Computed values

Calculations on Al(111) (Fm-3m) on YOF(0001) (R-3m) with r²SCAN+rVV10 with HSE06 band edges (remark: this method failed a lab check: a barrier's change between two metals on one substrate) yield an n-type Schottky barrier of 2.44 eV and a p-type Schottky barrier of 4.22 eV.
With r²SCAN+rVV10 with HSE06 band edges, we obtain for ScAl3(100) (Pm-3m) on BaTiO3(100) (Amm2) (remark: this method failed a lab check: a barrier's change between two metals on one substrate) an n-type Schottky barrier of 0.35 eV and a p-type Schottky barrier of 3.16 eV.